Calculated properties

CaAg4In2 (R-3m, rhombohedral) was studied in r2SCAN meta-GGA, where its cell volume per atom equals 22 Å^3/atom.
Ba2NiRhSn4 (Amm2, orthorhombic) was studied in r2SCAN meta-GGA, where its cell volume per atom equals 26 Å^3/atom.